We ran DFT (PBEsol) on the (100) tetragonal MgHg4S5 surface [I-4m2, #119] (4.1 Å thick layer) and found that its CBM depth below vacuum is 4.3 eV. When C substituting for N (next to 6 W) in TaW2Mo2N5 [P-6m2] (20% C) is calculated with r2SCAN meta-GGA, the electronic density of states near the Fermi level (within about 0.4 eV) is 0.419 states/eV per atom. When the (010) orthorhombic Cd2SnO4 surface [Pbam, #55] (14.9 Å thick layer) is calculated with HSE06@PBE, the theoretical minimum direct band gap is 1.897 eV. We ran DFT (PBE) on C15 ScAl2 and found that its electronic density of states near the Fermi level (within about 0.4 eV) is 0.552 states/eV per atom. We ran DFT (PBEsol) on the (11-20) trigonal MnFeNi surface [P3m1, #156] (4.9 Å thick layer) (remark: doubtful) and found that its specific surface energy is 3.2 J m-2. Measurements on ZnSnP2 (I-42d) find a = 5.651, c = 11.302 Å (chalcopyrite, ordered, X-ray diffraction) and a density of 4.527 g/cm³ (chalcopyrite, X-ray). When chalcopyrite ZnSnP2 [I-42d] is calculated with DFT (PBEsol), the a is 5.623 Å, the c-axis lattice parameter is 11.29 Å, the volumetric mass density is 4.580 g/cc, the average nearest-neighbor distance is 2.401 Å and the mean interatomic distance between tin and its 4 nearest neighbouring atoms is 2.518 Å. When V_Ti^{0} in tetragonal Ti2WMoAl12 [I4/mmm, #139] (pure-element reservoirs, 32-atom supercell) is calculated with PET-OMAD-S (machine-learned potential), the E_f is 2.6 eV. When Al2NP [R3m] is calculated with PBE+D3(BJ), the a is 3.444 Å and the c-axis lattice parameter is 17.36 Å. When the (10-10) rhombohedral MnNiS2 surface [R-3m, #166] (4.8 Å thick layer) is calculated with DFT-LDA, the work function φ is 5.4 eV. When Pb_Ti in rhombohedral ZrTiN2 [R-3m, #166] (1 of 7 replaced) is calculated with r2SCAN meta-GGA, the electronic density of states near the Fermi level (within about 0.4 eV) is 0.360 states/eV per atom. We ran DFT (PBEsol) on Nb_Hf in tetragonal HfAl [P4/mmm, #123] (doped with 25% niobium) and found that its electronic density of states near the Fermi level (within about 0.4 eV) is 0.639 states/eV per atom. When ZrTaNbGa9 [Cm] is calculated with WC, the theoretical E_g is 0.0 eV. We ran DFT (PBEsol) on the (100) surface of IrRh2Sn [I4/mmm] (5.9 Å film) and found that its work function φ is 4.9 eV. When the (010) tetragonal PdIn2 surface [I4/mmm, #139] (9.1 Å thick layer) is calculated with r2SCAN meta-GGA, the specific surface energy is 0.7 J m-2. When the (100) tetragonal Cd3Hg2SeTe4 surface [I-4m2, #119] (4.6 Å thick layer) is calculated with WC, the theoretical E_g is 1.7 eV. When an atomically thin sheet of rhombohedral GaS [R-3m, #166] (1L nanosheet) is calculated with PBE+D3(BJ), the ΔH_f is -0.7 eV per atom. We ran r2SCAN meta-GGA on Hf_i^{0} in orthorhombic HfSn3O8 [C222, #21] (supercell of 36 atoms) and found that its max. displacement of host atoms is 1.732 Å. We ran r2SCAN meta-GGA on the (100) tetragonal AgCuIn2S4 surface [I-4, #82] (14.0 Å thick layer) and found that its CBM depth below vacuum is 4.1 eV. We ran DFT (PBEsol) on the (001) surface of TiSe [Pnma] (12.3 Å film) and found that its work function φ is 4.0 eV. We ran PBE+D3 on an atomically thin sheet of orthorhombic GaTeCl [Pnnm, #58] (1L nanosheet) (remark: doubtful: it includes the strain energy of another functional's geometry) and found that its ΔH_f is -0.7 eV per atom. When the (110) cubic VNiSi surface [F-43m, #216] (5.7 Å thick layer) is calculated with DFT (PBEsol), the magnetization M is 0.1 Bohr magnetons per atom. When an atomically thin sheet of rhombohedral GeSb2Se2Te2 [R3m, #160] (2-layer slab) is calculated with rev-vdW-DF2 (remark: doubtful), the IP is 5.8 eV. We ran rSCAN on orthorhombic Li2MnSiO4 [Fmm2, #42] and found that its largest local magnetic moment (spin contribution) is 4.444 μB. We ran PW91 on an atomically thin sheet of PbCl2 and found that its CBM depth below vacuum is 4.3 eV.